Simulation summary

TlUF5 (space group P21/c) by HSE06 hybrid DFT → calculated lowest direct bandgap 3.41 eV
Na2CdMoF8 (space group C2/m) by r²SCAN+U shifted to the HSE06 gap → principal refractive index at 589 nm (19° from a) 1.49, n(589 nm) at 20° from c 1.54, nb(589 nm) 1.56
V4O7F5 (space group P1) by r²SCAN+U → average Bader volume per V atom 6.6 Å3, average Bader volume per O atom 14.5 Å3, average Bader volume per F atom 13.2 Å3
Ba4Bi3InO12 (space group Im-3m) by r2SCAN meta-GGA (remark: metallic, and in good metals electrons carry most of the heat) → bulk-to-shear modulus ratio 1.69, P-wave velocity VP 5.36 km s⁻¹, shear wave velocity 3.08 km s⁻¹, average speed of sound 3.43 km s⁻¹, Debye temperature θD 405 K, minimum lattice thermal conductivity 1.0 W/m-K
HfCrGe (space group P-62m) by r2SCAN meta-GGA → ωp 3.09 eV, rms electron group velocity at EF 3.57 ×10⁵ m/s, interconnect figure of merit ρλ 20.1 ×10⁻¹⁶ Ω m², smallest intraband plasma frequency 1.47 eV, highest plasma frequency ωp in any direction 4.94 eV, electrical resistivity times electron mean free path (ρ·λ) for transport along the best axis 8.19 ×10⁻¹⁶ Ω m²
Ta4VMo3 (space group Pmmm) by r2SCAN meta-GGA → magnitude of ms(V) with SOC 1.48 μB
CaNi2Ge2 (space group I4/mmm) by r2SCAN meta-GGA → reflectance at a wavelength of 450 nm 40 %, reflectance at a wavelength of 550 nm 36 %, reflectance at a wavelength of 633 nm 44 %, reflectance at a wavelength of 650 nm 47 %
BaMgAuZn2 (space group Imm2) by r2SCAN meta-GGA → worst-axis resistivity scaling figure of merit ρ0 × λ 16.4 ×10⁻¹⁶ Ω m²